Simulation summary

Br-terminated Si(100)-(2×1) (one Br per dimer atom), one impact of a neutral 25 eV Ne atom, perpendicular incidence, path 0.93 Å from Br lying 2.1 Å above the top and 0.70 Å from Si lying at the top itself, slab temperature 0 K, depths referenced to the highest host atom, positive downward; r²SCAN molecular dynamics (remark: one trajectory, not a mean); depth z of the projectile 0.8 fs into the simulation -5.37 Å; depth z of the projectile 5 fs into the simulation -4.72 Å; depth z of the projectile 9.3 fs into the simulation -4.07 Å; depth z of the projectile 13.7 fs into the simulation -3.43 Å; depth z of the projectile 16.9 fs into the simulation -3.07 Å; depth z of the projectile 19.5 fs into the simulation -2.86 Å